Q: What does r²SCAN give for the (0001) surface of Sc10Ge6C (P-31m) (ending in half a plane of Sc over 3 Ge)?
A: The specific surface energy is 1.16 J/m².

Task: estimate the r²SCAN+rVV10 result for the EuCl2 (100) surface (Pnma, #62) (Cl termination above Cl).
Answer: specific surface energy 0.51 J/m²